* hafnium zirconium titanium nitride HfZr2TiN4 (No. 123): RPBE ΔEf -1.7 eV atom⁻¹